DFT results

PBEsol + spin-orbit coupling run on NiPtCuGa (No. 47) finished: critical temperature T_c (Coulomb pseudopotential μ* = 0.10) = 0.00 K, critical temperature T_c (Coulomb pseudopotential μ* = 0.16) = 0.00 K
r2SCAN run on Y4Pd3Cu (Pmm2) finished: critical temperature T_c (Coulomb pseudopotential μ* = 0.10) = 0.00 K, critical temperature T_c (Coulomb pseudopotential μ* = 0.16) = 0.00 K